Simulation summary

| compound | case | method | remark | result |
|---|---|---|---|---|
| clean (110) surface of molybdenum | C atom (bonded to 2 H, N and C; C-N 1.46 Å, C-C 1.53 Å; one of 2 alike) of intact adsorbed Hf(NEt2)4, θ = 0.65 nm⁻² | PBEsol ΔSCF on r²SCAN+rVV10 geometries | not checked against measurements; the hole is probably overscreened in this small cell; a charge-transfer final state, so the main line may lie higher | core-level C 1s binding-energy shift (relative to C bonded to 2 H, N and C in gaseous Hf(NEt2)4, a mean over 8 such atoms, after adding the adsorbate-free surface's work function) 0.19 eV |
| pristine (010) facet of Pnma NiSi (smallest lattice constant b) | C atom (bonded to 3 H and C; one of 4 alike) of intact adsorbed SiH3(NiPr2), θ = 0.89 nm⁻² | r²SCAN ΔSCF on r²SCAN+rVV10 geometries | not checked against measurements; the thin slab distorts; the surface is metastable, as it has a lower form | C 1s binding energy shift with respect to C bound to 3 H and another C in gaseous SiH3(NiPr2) (adsorbate-free surface's work function added) -0.91 eV |
| α-Al2O3 with a hydroxylated (1-102) facet carrying terminal OH at 4.1 nm⁻² and bridged OH at 4.1 nm⁻² | C atom (bonded to 3 H and C) of intact adsorbed EtSH, θ = 0.82 nm⁻² | r²SCAN ΔSCF on r²SCAN+rVV10 geometries | not checked against measurements; at best metastable, as a reacted form is lower | C 1s core-level shift vs. C bonded to 3 H and C in gaseous EtSH -0.75 eV; initial-state part of the C 1s shift (relative to C bonded to 3 H and C in gaseous EtSH) 0.21 eV; final-state (screening) part of the C 1s shift (relative to C bonded to 3 H and C in gaseous EtSH) -0.96 eV |
| clean monoclinic HfO2(-111) surface | C atom (bonded to 3 H and C; one of 3 alike) of intact adsorbed dicobalt hexacarbonyl tert-butylacetylene, θ = 0.76 nm⁻² | r²SCAN ΔSCF on r²SCAN+rVV10 geometries | not checked against measurements; at best metastable, as a reacted form is lower | core-level C 1s binding-energy shift (relative to C bonded to 3 H and C in gaseous CCTBA) -0.98 eV; initial-state part of the C 1s shift (relative to C bonded to 3 H and C in gaseous CCTBA) -0.27 eV; final-state (screening) part of the C 1s shift (relative to C bonded to 3 H and C in gaseous CCTBA) -0.71 eV |
| amorphous SiO2 with 4.1 F atoms/nm² | C atom (bonded to 2 H, N and C) of intact adsorbed (3-aminopropyl)triethoxysilane, θ = 0.69 nm⁻² | PBEsol ΔSCF on r²SCAN+rVV10 geometries | not checked against measurements; one small patch, and a learned potential made the glass; the surface is metastable, as it has a lower form | core-level C 1s binding-energy shift (relative to C bonded to 2 H, N and C in gaseous APTES) 0.86 eV |
| Ru(0001)-(2×2) with 0.25 ML of O in hcp sites | C atom (bonded to 3 H and Si; C-Si 1.86 Å; one of 4 alike) of intact adsorbed SiMe3(NHSiMe3), θ = 0.99 nm⁻² | RPBE ΔSCF on r²SCAN+rVV10 geometries | not checked against measurements; the hole is probably overscreened in this small cell | core-level C 1s binding-energy shift (relative to C bonded to 3 H and Si in gaseous SiMe3(NHSiMe3), after adding the adsorbate-free surface's work function) -0.31 eV |
| clean (110) surface of tantalum | C atom (in C2H5; bonded to 3 H and C, and to Ta of the surface) of reacted ZnEt2 (split into C2H5Zn (on Ta) and C2H5 (on Ta)), θ = 0.81 nm⁻² | PBEsol ΔSCF on r²SCAN+rVV10 geometries | not checked against measurements; other products may be lower | ΔBE (C 1s, adsorbate-free surface WF added) vs. C bonded to 3 H and C in DEZn gas -0.56 eV |
| SiO2 on 4H-SiC(1-100) | C atom (bonded to 3 Si at 1.79 to 1.81 Å; 2.8 Å from the defect's centre; 0.8 Å into the 4H-SiC from the interface) at C on Si's site (charge -1; spin moment 1 μB; 2.3 Å into the 4H-SiC from the interface) in a stack | PBEsol ΔSCF on HSE06 geometries | atoms' shifts narrowly missed their lab check; one small model of the interface; the mean of any spin-split line | C 1s binding energy shift with respect to the average in the interior of defect-free 4H-SiC -2.00 eV |
| β-Si3N4(0001) surface with 6.0 OH and 6.0 NH groups per nm² | C atom (in C12H33HfN4; bonded to 3 H and N; C-N 1.45 Å; one of 3 alike) of reacted Hf(NEtMe)4 (turned into C12H33HfN4 (with H from the slab, on O)), θ = 0.67 nm⁻² | r²SCAN ΔSCF on r²SCAN+rVV10 geometries | not checked against measurements; the surface is metastable, as it has a lower form; other products may be lower | C 1s core-level shift (CLS) vs. C bonded to 3 H and N in gas-phase TEMAH, averaged over 4 such atoms 0.11 eV; initial-state contribution to the C 1s core-level binding-energy shift relative to C bonded to 3 H and N in gaseous Hf(NEtMe)4, averaged over 4 such atoms 0.84 eV; screening contribution to the C 1s CLS relative to gas-phase TEMAHf (C bonded to 3 H and N, averaged over 4 such atoms) -0.73 eV |
| clean (100) surface of copper | C atom (in C2H6Al; bonded to 3 H and Al) of the adsorbed product of the step AlMe3 → AlMe2* + Me*, θ = 0.99 nm⁻² | r²SCAN ΔSCF on r²SCAN+rVV10 geometries | not checked against measurements; the product may have lower forms | vacuum-referenced C 1s BE shift (adsorbate-free substrate's work function added) from the vapor-phase AlMe3 value for C with bonds to 3 H and Al -1.59 eV; initial-state part of the C 1s shift (relative to C bonded to 3 H and Al in gaseous AlMe3, after adding the adsorbate-free surface's work function) 0.59 eV; final-state (screening) part of the C 1s shift (relative to C bonded to 3 H and Al in gaseous AlMe3, after adding the adsorbate-free surface's work function) -2.18 eV |
| chlorine-passivated Si0.5Ge0.5(100)-2×1 surface (one Cl on each dimer atom) | C atom (in C6H16NSi; bonded to 3 H and C; one of 4 alike) of reacted SiH3(NiPr2) (split into C6H16ClNSi (with Cl from the slab, with no bond to the surface) and H (on Ge)), θ = 0.82 nm⁻² | r²SCAN ΔSCF on r²SCAN+rVV10 geometries | not checked against measurements; one random arrangement of the alloy; other products may be lower | C 1s BE shift (reference: C attached to C and 3 H in SiH3(NiPr2) vapor) -0.68 eV; initial-state C 1s CLS vs. C with 3 H and one C as nearest neighbors in SiH3(NiPr2) vapor 0.42 eV; relaxation contribution to the C 1s chemical shift, referenced to carbon bonded to 3 H and one C in the free SiH3(NiPr2) molecule -1.10 eV |
| O-terminated TiN(111) (1 ML of O on the sites of the next N layer, with H on one third of the O atoms) | C atom (bonded to H and 2 C; one of 5 alike) of intact adsorbed benzaldehyde, θ = 1.08 nm⁻² | RPBE ΔSCF on r²SCAN+rVV10 geometries | not checked against measurements; an idealized termination; a bond of the surface opens | core-level C 1s binding-energy shift (relative to C bonded to H and 2 C in gaseous benzaldehyde, a mean over 5 such atoms, after adding the adsorbate-free surface's work function) -2.93 eV |